First-principles data

We ran DFT (PBE) on Ga3AlN3As (P3m1) and found that its cell parameter a is 3.388 Å and its lattice constant c is 11.39 Å.